tetragonal La2 Pd5 Si2 (P4/mmm, #123)
functional: DFT (r2SCAN)
average volume per atom: 18.5 A^3/atom

(100)-oriented orthorhombic As2 Cs1 Ga1 Li1 Rb1 surface (Pbcm, #57)
functional: r²SCAN+rVV10
remark: about 0.5 eV more on a face of like energy
semilocal ionization energy: 1.37 eV
electron affinity E_ea calculated with a semilocal XC functional: 0.01 eV